Simulation summary

| crystal | space group | system | method | calculated bandgap [eV] | lab value |
|---|---|---|---|---|---|
| TeO₂ | Fdd2 | - | DFT-HSE06 | 4.40 | TeO2 (amorphous): optical gap = 3.37 eV |
| Cs₂RbPF₆ | Fm3̄m | - | DFT (LDA) | 3.79 | - |
| Ta₄Te₅Se₃ | Cm | - | optB86b-vdW | 0.00 | - |
| MgCd2Hg2Te5 | R3m | +2% biaxial strain in the (0001) plane | DFT-r2SCAN | 0.32 | - |